Simulation summary

Crystal, Space group, Functional, Remark, Mean electron mass [electron masses]
Cu2TiBr6, R-3, HLE17, doubtful, 3.00
Sr₂CdO₂Br₂, #12, DFT (r2SCAN), -, 0.39
H₂AlCl₅, #1, r²SCAN+D3(BJ), -, 0.50
ordered HgAl₀.₅Ga₁.₅Se₂, #8, DFT (r2SCAN), doubtful, 0.19
ordered Ba₀.₅Sr₁.₅Ag₂Se₃, #8, DFT (r2SCAN), -, 0.19
ordered Sr₀.₅Ca₀.₅Se₃, #81, DFT (LDA), -, 0.35
GeSn₂C₃, #156, r²SCAN-L, -, 0.12
K₄GaI₅, #79, DFT (PBEsol), -, 0.51
Au3VTe4, P-43m, DFT (r2SCAN), doubtful, 1.43
AgAuAl₂Se₄, #82, DFT (PBEsol), -, 0.08
In3Al2P4As, R3m, DFT (PBEsol), -, 0.09
BeMg3SeTe2S, Cm, DFT (LDA), -, 0.24
MgCd3HgO5, P1, hybrid DFT (HSE06), -, 0.19
KGaGeSe₂S₂, #5, PBEsol+D3(BJ), -, 0.68
LaNiBi, #216, DFT (r2SCAN), -, 0.54
CaZn₃Te₄, #115, mBJ, -, 0.23